Simulation summary

Compound	Space group	Theory	Modulus of elasticity in shear [GPa]	Young's modulus [GPa]	Poisson ratio (ν)	ρ_calc [g/cm^3]	Bulk modulus [GPa]	Universal anisotropy factor AU
Ni6Pt5	P1	r2SCAN	86.6	229	0.32	15.4	215	0.50
Zn3Rh	I4/mmm, tetragonal	r2SCAN	58.1	154	0.33	9.24	151	1.7